DFT results

According to PBE+D3(BJ), AgBiO2 (space group R-3m, no. 166) (+0.5% (0001) biaxial strain) has a computed bandgap of 0.90 eV.
According to LDA+U, AuCrO2 (space group C2/m) has a computed bandgap of 1.04 eV.
At the WC level, rock-salt cadmium selenide shows a computed bandgap of 0.00 eV. In the lab, CdSe (phase not stated) shows a band gap of 1.73 eV (bulk macrocrystals).
At the PBE level, Mg2CdZn2O5 (space group R3m, no. 160) (+1.5% (10-10) biaxial strain) shows a computed bandgap of 0.57 eV.
According to PBEsol, AuZnP3 (space group C2/m) (-3% uniaxial strain along [100]) has a computed bandgap of 0.00 eV.
According to HSE06, ordered InP0.5Sb0.5 (space group P3m1, no. 156) (at the lattice parameters of In2AsSb) has a computed bandgap of 0.00 eV.
At the PBE+D3(BJ) level, HfSSe (space group P3m1, no. 156) (shear strain of +3% between the [0001] and [1-100] directions) shows a computed bandgap of 0.50 eV.
According to PBE0, sulvanite-type copper vanadium selenide has a computed bandgap of 2.51 eV.
At the PBE level, pseudobrookite-type magnesium dititanate (+2% (100) biaxial strain) shows a computed bandgap of 2.78 eV. In experiments on unstrained MgTi2O5 (pseudobrookite, Cmcm), the band gap is 3.4 eV.
At the GW (G0W0@LDA) level, lonsdaleite (carbon) (space group P63/mmc, no. 194) shows a computed bandgap of 4.83 eV. As measured, C (diamond, Fd-3m) has a band gap of 5.4 eV (298 K).
According to PBEsol, LaY3Pt4Bi4 (space group Cm, no. 8) (+2.4% (001) biaxial strain) (remark: doubtful: the gap is so narrow that the bands may be crossed or inverted) has a computed bandgap of 0.04 eV.
According to GW (G0W0@PBE), Ga5AlN6 (space group P3m1, no. 156) (+1.2% (0001) biaxial strain) has a computed bandgap of 3.22 eV.